Relaxed structures from a DFT study of CH3F adsorbed on Si/Ti-terminated Ti5Si3(0001)

They can include metastable forms and reference structures, such as a clean host or a free molecule. Learned potentials proposed many of the starting structures, and made any amorphous part.

A slab (CFH3Si36Ti54, net moment 1.9 μB), relaxed in rev-vdW-DF2 with the first 48 atoms held:
95
Lattice="12.894 0 0 -6.447 11.1665 0 0 0 25" pbc="T T F"
Si 6.447 0.807 6
Si 2.525 1.458 6
Si 10.369 1.458 6
Ti 0 1.858 6
Ti 4.838 2.793 6
Ti 8.056 2.793 6
Si 0 4.529 6
Si 3.922 5.18 6
Si 8.972 5.18 6
Ti 6.447 5.58 6
Ti -1.609 6.515 6
Ti 1.609 6.515 6
Si 6.447 8.251 6
Si -2.525 8.902 6
Si 2.525 8.902 6
Ti 0 9.303 6
Ti -4.838 10.237 6
Ti 4.838 10.237 6
Ti 4.298 0 7.276
Ti 8.596 0 7.276
Ti -2.149 3.722 7.276
Ti 2.149 3.722 7.276
Ti -4.298 7.444 7.276
Ti 4.298 7.444 7.276
Ti 1.609 0.929 8.552
Ti 11.285 0.929 8.552
Ti 6.447 1.864 8.552
Si 3.922 2.264 8.552
Si 8.972 2.264 8.552
Si 0 2.915 8.552
Ti 4.838 4.651 8.552
Ti 8.056 4.651 8.552
Ti 0 5.586 8.552
Si -2.525 5.987 8.552
Si 2.525 5.987 8.552
Si 6.447 6.637 8.552
Ti -1.609 8.373 8.552
Ti 1.609 8.373 8.552
Ti 6.447 9.308 8.552
Si -3.922 9.709 8.552
Si 3.922 9.709 8.552
Si 0 10.36 8.552
Ti 4.298 0 9.829
Ti 8.596 0 9.829
Ti -2.149 3.722 9.829
Ti 2.149 3.722 9.829
Ti -4.298 7.444 9.829
Ti 4.298 7.444 9.829
Si 6.447 0.776 11.09
Si 2.554 1.47 11.088
Si 10.339 1.471 11.088
Ti 0 1.816 11.073
Ti 4.863 2.81 11.084
Ti 8.03 2.81 11.083
Si 0 4.493 11.147
Si 3.887 5.199 11.098
Si 9.006 5.199 11.098
Ti 6.447 5.547 11.084
Ti -1.577 6.535 11.077
Ti 1.577 6.535 11.075
Si 6.447 8.217 11.088
Si -2.556 8.92 11.085
Si 2.555 8.919 11.084
Ti 0 9.279 11.069
Ti -4.865 10.251 11.08
Ti 4.865 10.25 11.081
Ti 4.297 -0.001 12.538
Ti 2.154 3.702 12.539
Ti 10.74 3.703 12.539
Ti 4.306 7.45 12.536
Ti 8.587 7.447 12.536
Ti 2.15 11.164 12.538
Ti -1.593 8.36 13.437
Ti 1.594 8.36 13.437
Ti 1.637 0.924 13.466
Ti 11.256 0.925 13.466
Ti 6.447 1.841 13.467
Ti 4.823 4.654 13.471
Ti 8.071 4.653 13.47
Ti 6.448 9.292 13.465
Si 0 2.837 13.647
Ti 0 5.511 13.633
Si -2.503 6.001 13.638
Si 2.504 6.001 13.637
Si 3.964 2.278 13.686
Si 8.931 2.277 13.684
Si 6.447 6.591 13.682
Si -3.948 9.718 13.673
Si 3.95 9.72 13.676
Si 0 10.318 13.669
F 0.005 5.267 15.837
H -1.173 6.684 16.721
H 0.606 7.035 16.671
C -0.163 6.273 16.844
H -0.035 5.764 17.805

A slab (CFH3Si36Ti54, net moment 1.8 μB), relaxed in rev-vdW-DF2 with the first 48 atoms held:
95
Lattice="12.894 0 0 -6.447 11.1665 0 0 0 25" pbc="T T F"
Si 6.447 0.807 6
Si 2.525 1.458 6
Si 10.369 1.458 6
Ti 0 1.858 6
Ti 4.838 2.793 6
Ti 8.056 2.793 6
Si 0 4.529 6
Si 3.922 5.18 6
Si 8.972 5.18 6
Ti 6.447 5.58 6
Ti -1.609 6.515 6
Ti 1.609 6.515 6
Si 6.447 8.251 6
Si -2.525 8.902 6
Si 2.525 8.902 6
Ti 0 9.303 6
Ti -4.838 10.237 6
Ti 4.838 10.237 6
Ti 4.298 0 7.276
Ti 8.596 0 7.276
Ti -2.149 3.722 7.276
Ti 2.149 3.722 7.276
Ti -4.298 7.444 7.276
Ti 4.298 7.444 7.276
Ti 1.609 0.929 8.552
Ti 11.285 0.929 8.552
Ti 6.447 1.864 8.552
Si 3.922 2.264 8.552
Si 8.972 2.264 8.552
Si 0 2.915 8.552
Ti 4.838 4.651 8.552
Ti 8.056 4.651 8.552
Ti 0 5.586 8.552
Si -2.525 5.987 8.552
Si 2.525 5.987 8.552
Si 6.447 6.637 8.552
Ti -1.609 8.373 8.552
Ti 1.609 8.373 8.552
Ti 6.447 9.308 8.552
Si -3.922 9.709 8.552
Si 3.922 9.709 8.552
Si 0 10.36 8.552
Ti 4.298 0 9.829
Ti 8.596 0 9.829
Ti -2.149 3.722 9.829
Ti 2.149 3.722 9.829
Ti -4.298 7.444 9.829
Ti 4.298 7.444 9.829
Si 6.448 0.766 11.097
Si 2.554 1.475 11.087
Si 10.343 1.477 11.085
Ti 0.002 1.828 11.08
Ti 4.866 2.809 11.083
Ti 8.03 2.807 11.085
Si 0 4.495 11.088
Si 3.887 5.201 11.099
Si 9 5.196 11.092
Ti 6.446 5.549 11.085
Ti -1.588 6.528 11.07
Ti 1.576 6.533 11.074
Si 6.451 8.219 11.088
Si -2.555 8.92 11.086
Si 2.556 8.919 11.147
Ti -0.001 9.265 11.074
Ti -4.863 10.255 11.081
Ti 4.874 10.258 11.073
Ti 4.287 0.006 12.535
Ti 8.612 0.015 12.537
Ti -2.145 3.719 12.538
Ti 2.147 3.712 12.536
Ti -4.298 7.448 12.538
Ti 4.32 7.449 12.538
Ti 0.006 5.596 13.449
Ti -1.599 8.371 13.444
Ti 1.625 0.937 13.466
Ti 11.277 0.955 13.461
Ti 6.451 1.857 13.464
Ti 4.829 4.662 13.472
Ti 8.078 4.662 13.47
Ti 6.466 9.285 13.466
Si 2.506 5.998 13.631
Ti 1.673 8.409 13.633
Si 3.99 9.746 13.641
Si -0.002 10.337 13.623
Si 3.962 2.288 13.682
Si 8.94 2.293 13.69
Si 0.005 2.884 13.677
Si -2.489 6.007 13.663
Si 6.457 6.594 13.688
Si -3.946 9.728 13.676
F 1.806 8.465 15.838
H 2.615 10.278 16.347
C 1.835 9.603 16.718
H 0.844 10.067 16.667
H 2.062 9.205 17.712

A slab (CFH3Si36Ti54, net moment 1.5 μB), relaxed in rev-vdW-DF2 with the first 48 atoms held:
95
Lattice="12.894 0 0 -6.447 11.1665 0 0 0 25" pbc="T T F"
Si 6.447 0.807 6
Si 2.525 1.458 6
Si 10.369 1.458 6
Ti 0 1.858 6
Ti 4.838 2.793 6
Ti 8.056 2.793 6
Si 0 4.529 6
Si 3.922 5.18 6
Si 8.972 5.18 6
Ti 6.447 5.58 6
Ti -1.609 6.515 6
Ti 1.609 6.515 6
Si 6.447 8.251 6
Si -2.525 8.902 6
Si 2.525 8.902 6
Ti 0 9.303 6
Ti -4.838 10.237 6
Ti 4.838 10.237 6
Ti 4.298 0 7.276
Ti 8.596 0 7.276
Ti -2.149 3.722 7.276
Ti 2.149 3.722 7.276
Ti -4.298 7.444 7.276
Ti 4.298 7.444 7.276
Ti 1.609 0.929 8.552
Ti 11.285 0.929 8.552
Ti 6.447 1.864 8.552
Si 3.922 2.264 8.552
Si 8.972 2.264 8.552
Si 0 2.915 8.552
Ti 4.838 4.651 8.552
Ti 8.056 4.651 8.552
Ti 0 5.586 8.552
Si -2.525 5.987 8.552
Si 2.525 5.987 8.552
Si 6.447 6.637 8.552
Ti -1.609 8.373 8.552
Ti 1.609 8.373 8.552
Ti 6.447 9.308 8.552
Si -3.922 9.709 8.552
Si 3.922 9.709 8.552
Si 0 10.36 8.552
Ti 4.298 0 9.829
Ti 8.596 0 9.829
Ti -2.149 3.722 9.829
Ti 2.149 3.722 9.829
Ti -4.298 7.444 9.829
Ti 4.298 7.444 9.829
Si 6.451 0.776 11.084
Si 2.555 1.476 11.148
Si 10.339 1.475 11.088
Ti -0.002 1.821 11.075
Ti 4.874 2.814 11.073
Ti 8.031 2.81 11.079
Si 0.001 4.489 11.099
Si 3.895 5.2 11.088
Si 9.001 5.196 11.087
Ti 6.449 5.55 11.082
Ti -1.581 6.532 11.082
Ti 1.581 6.53 11.084
Si 6.447 8.217 11.085
Si -2.56 8.923 11.098
Si 2.553 8.918 11.093
Ti -0.002 9.274 11.086
Ti 4.859 10.25 11.069
Ti -4.871 10.255 11.073
Ti 4.322 0.007 12.537
Ti 8.594 0.004 12.538
Ti 2.162 3.737 12.537
Ti 10.737 3.726 12.536
Ti 4.303 7.443 12.538
Ti 8.593 7.43 12.534
Ti 11.298 0.928 13.449
Ti 6.452 9.321 13.444
Ti 6.466 1.845 13.46
Ti 4.826 4.679 13.467
Ti 8.072 4.659 13.466
Ti 0.005 5.575 13.472
Ti -1.61 8.379 13.464
Ti 1.629 8.385 13.47
Ti 1.671 0.963 13.634
Si 3.988 2.304 13.64
Si 0.001 2.893 13.634
Si -3.939 9.716 13.619
Si 8.948 2.284 13.675
Si -2.486 6.009 13.681
Si 2.494 6.016 13.684
Si 6.452 6.606 13.68
Si 3.957 9.73 13.662
Si 0.009 10.318 13.693
F 1.788 1.046 15.836
H 3.763 0.858 16.346
H -3.732 10.577 16.643
C 2.793 0.501 16.711
H 2.554 0.879 17.71

A slab (CFH3Si36Ti54, net moment 1.7 μB), relaxed in rev-vdW-DF2 with the first 48 atoms held:
95
Lattice="12.894 0 0 -6.447 11.1665 0 0 0 25" pbc="T T F"
Si 6.447 0.807 6
Si 2.525 1.458 6
Si 10.369 1.458 6
Ti 0 1.858 6
Ti 4.838 2.793 6
Ti 8.056 2.793 6
Si 0 4.529 6
Si 3.922 5.18 6
Si 8.972 5.18 6
Ti 6.447 5.58 6
Ti -1.609 6.515 6
Ti 1.609 6.515 6
Si 6.447 8.251 6
Si -2.525 8.902 6
Si 2.525 8.902 6
Ti 0 9.303 6
Ti -4.838 10.237 6
Ti 4.838 10.237 6
Ti 4.298 0 7.276
Ti 8.596 0 7.276
Ti -2.149 3.722 7.276
Ti 2.149 3.722 7.276
Ti -4.298 7.444 7.276
Ti 4.298 7.444 7.276
Ti 1.609 0.929 8.552
Ti 11.285 0.929 8.552
Ti 6.447 1.864 8.552
Si 3.922 2.264 8.552
Si 8.972 2.264 8.552
Si 0 2.915 8.552
Ti 4.838 4.651 8.552
Ti 8.056 4.651 8.552
Ti 0 5.586 8.552
Si -2.525 5.987 8.552
Si 2.525 5.987 8.552
Si 6.447 6.637 8.552
Ti -1.609 8.373 8.552
Ti 1.609 8.373 8.552
Ti 6.447 9.308 8.552
Si -3.922 9.709 8.552
Si 3.922 9.709 8.552
Si 0 10.36 8.552
Ti 4.298 0 9.829
Ti 8.596 0 9.829
Ti -2.149 3.722 9.829
Ti 2.149 3.722 9.829
Ti -4.298 7.444 9.829
Ti 4.298 7.444 9.829
Si 6.447 0.768 11.101
Si 2.553 1.474 11.089
Si 10.339 1.475 11.09
Ti 0 1.824 11.083
Ti 4.864 2.809 11.079
Ti 8.029 2.809 11.077
Si 0 4.495 11.094
Si 3.888 5.2 11.101
Si 9.005 5.199 11.1
Ti 6.447 5.55 11.079
Ti -1.578 6.533 11.079
Ti 1.578 6.533 11.077
Si 6.447 8.218 11.09
Si -2.555 8.92 11.095
Si 2.555 8.919 11.094
Ti 0 9.267 11.079
Ti -4.868 10.255 11.082
Ti 4.867 10.255 11.083
Ti 4.28 0.001 12.536
Ti -2.138 3.708 12.536
Ti 2.139 3.705 12.536
Ti -4.307 7.46 12.536
Ti 4.308 7.462 12.536
Ti 2.167 11.165 12.536
Ti 1.618 0.934 13.468
Ti 11.276 0.934 13.468
Ti 6.447 1.874 13.466
Ti 4.847 4.646 13.466
Ti 8.048 4.646 13.466
Ti 0 5.543 13.48
Ti -1.648 8.396 13.481
Ti 1.646 8.394 13.479
Ti 6.447 9.298 13.468
Si -2.526 5.986 13.626
Si 2.528 5.985 13.621
Si 0 10.361 13.626
Si 3.954 2.283 13.678
Si 8.942 2.282 13.674
Si 0 2.876 13.688
Si 6.447 6.601 13.678
Si -3.955 9.728 13.684
Si 3.956 9.728 13.688
F 0.005 7.444 15.167
C 0.011 7.447 16.628
H -0.901 6.921 16.928
H 0.925 6.921 16.92
H 0.013 8.502 16.92

A slab (CFH3Si36Ti54, net moment 1.5 μB), relaxed in rev-vdW-DF2 with the first 48 atoms held:
95
Lattice="12.894 0 0 -6.447 11.1665 0 0 0 25" pbc="T T F"
Si 6.447 0.807 6
Si 2.525 1.458 6
Si 10.369 1.458 6
Ti 0 1.858 6
Ti 4.838 2.793 6
Ti 8.056 2.793 6
Si 0 4.529 6
Si 3.922 5.18 6
Si 8.972 5.18 6
Ti 6.447 5.58 6
Ti -1.609 6.515 6
Ti 1.609 6.515 6
Si 6.447 8.251 6
Si -2.525 8.902 6
Si 2.525 8.902 6
Ti 0 9.303 6
Ti -4.838 10.237 6
Ti 4.838 10.237 6
Ti 4.298 0 7.276
Ti 8.596 0 7.276
Ti -2.149 3.722 7.276
Ti 2.149 3.722 7.276
Ti -4.298 7.444 7.276
Ti 4.298 7.444 7.276
Ti 1.609 0.929 8.552
Ti 11.285 0.929 8.552
Ti 6.447 1.864 8.552
Si 3.922 2.264 8.552
Si 8.972 2.264 8.552
Si 0 2.915 8.552
Ti 4.838 4.651 8.552
Ti 8.056 4.651 8.552
Ti 0 5.586 8.552
Si -2.525 5.987 8.552
Si 2.525 5.987 8.552
Si 6.447 6.637 8.552
Ti -1.609 8.373 8.552
Ti 1.609 8.373 8.552
Ti 6.447 9.308 8.552
Si -3.922 9.709 8.552
Si 3.922 9.709 8.552
Si 0 10.36 8.552
Ti 4.298 0 9.829
Ti 8.596 0 9.829
Ti -2.149 3.722 9.829
Ti 2.149 3.722 9.829
Ti -4.298 7.444 9.829
Ti 4.298 7.444 9.829
Si 6.447 0.773 11.087
Si 2.555 1.475 11.085
Si 10.338 1.476 11.084
Ti 0 1.835 11.07
Ti 4.865 2.806 11.081
Ti 8.029 2.806 11.08
Si 0 4.498 11.091
Si 3.892 5.193 11.088
Si 9.001 5.193 11.088
Ti 6.447 5.539 11.074
Ti -1.584 6.532 11.084
Ti 1.584 6.532 11.083
Si 6.447 8.215 11.147
Si -2.561 8.922 11.1
Si 2.56 8.921 11.098
Ti 0 9.269 11.083
Ti -4.87 10.258 11.075
Ti 4.87 10.257 11.075
Ti 4.306 0.006 12.536
Ti 8.586 0.005 12.535
Ti 2.15 3.719 12.538
Ti 10.744 3.72 12.538
Ti 4.294 7.423 12.538
Ti 8.599 7.425 12.539
Ti 1.597 0.916 13.44
Ti 11.301 0.915 13.436
Ti 6.448 1.848 13.465
Ti 4.81 4.648 13.466
Ti 8.085 4.647 13.467
Ti 0 5.564 13.468
Ti -1.623 8.376 13.472
Ti 1.62 8.374 13.468
Si 6.447 6.56 13.649
Ti 6.446 9.237 13.633
Si -3.942 9.722 13.635
Si 3.941 9.722 13.63
Si 3.951 2.276 13.676
Si 8.946 2.274 13.675
Si 0 2.873 13.671
Si -2.484 5.999 13.685
Si 2.484 5.999 13.684
Si -0.001 10.314 13.681
F 6.447 9.01 15.839
H 6.433 10.891 16.645
H 4.878 9.965 16.735
C 5.968 9.918 16.841
H 6.278 9.495 17.803
